First-principles data

Au<sub>2</sub>CaGeSe<sub>2</sub>Te<sub>2</sub> (C2, monoclinic) by SCAN (remark: doubtful: it includes the strain energy of another functional's geometry) => formation enthalpy -0.56 eV per atom
Zr<sub>4</sub>In<sub>3</sub> (P6/mmm, hexagonal) by MS0 => formation enthalpy -0.41 eV per atom
Ru<sub>4</sub>PtAl<sub>5</sub> (P4/mmm, tetragonal) by HSE06 (remark: doubtful: it includes the strain energy of another functional's geometry) => formation enthalpy -0.95 eV per atom
RbCdIrBr4Cl2 (C2) by BLYP => formation enthalpy -1.05 eV per atom
ZrNb<sub>3</sub>O<sub>6</sub> (R-3, rhombohedral) by PBEsol => formation enthalpy -2.71 eV per atom
Pt2AuAl (P4/mmm) by optPBE-vdW => formation enthalpy -0.54 eV per atom
BiInS<sub>2</sub> (R3m, rhombohedral) by LDA => formation enthalpy -0.41 eV per atom
Pd<sub>3</sub>Ag<sub>2</sub>AuO<sub>6</sub> (P2/m, monoclinic) by LDA => formation enthalpy -0.58 eV per atom
FrScTe<sub>2</sub> (P6<sub>3</sub>/mmc, hexagonal) by PBEsol => formation enthalpy -1.20 eV per atom
TiAl3-type TaNi<sub>3</sub> by LDA => formation enthalpy -0.40 eV per atom
Li<sub>2</sub>TlAsBr<sub>6</sub> (R-3, rhombohedral) by PBEsol => formation enthalpy -1.09 eV per atom
Ti<sub>4</sub>TaWAl<sub>6</sub> (C2/m, monoclinic) by r2SCAN => formation enthalpy -0.36 eV per atom
MgV2Rh3 (P4/mmm) by PBEsol => formation enthalpy -0.40 eV per atom
CsKMg<sub>2</sub>SbAs (Imm2, orthorhombic) by r²SCAN+SOC => formation enthalpy -0.78 eV per atom
HfZrB<sub>2</sub> (Amm2, orthorhombic) by HSE06 (remark: doubtful: it includes the strain energy of another functional's geometry) => formation enthalpy -0.77 eV per atom
YPdZnGe2 (I-4m2) by HSE06 => formation enthalpy -0.77 eV per atom